First-principles data

## tetragonal CsYbP (P4/nmm)
r2SCAN+rVV10 results
net magnetic moment: 0.00 μB per atom

## K-doped SnSe (10^19.3 cm⁻³) grown at 625 °C with an anion share of 0.7
HSE (33% exact exchange) defect energies in mass action results
log10 of the holes per cm³: 19.46
log10 of the compensating charge per cm³: 16.45
log10 of the solubility per cm³: 18.82
supersaturation: 0.107 eV